crystal; system; theory; remark; ground-state q_Bader(Al) [e]; Bader charge on Al in the core-hole state, including the charge of the hole [e]; number of electrons gained by the adsorbate on core-hole formation from Bader analysis, which overestimates the charge transfer
F/a-Al2O3 at 7.2 F atoms nm⁻²; Al atom (bonded to 2 C, and to F of the surface) of intact adsorbed AlEt3, coverage 0.90 per nm²; r2SCAN on r2SCAN+rVV10 geometries; "one small patch, and a learned potential made the glass; the surface is metastable, as it has a lower form; partly dissociated, with a bond stretched by over 18%; a bond of the surface opens"; 2.29; 2.29; 0.13